Simulation summary

Cs2Cu4ClF11 [C2] / r²SCAN / largest altermagnetic splitting 0.52 eV / mean altermagnetic splitting 0.180 eV / lead of the best altermagnetic order over the best other 13.1 meV per magnetic atom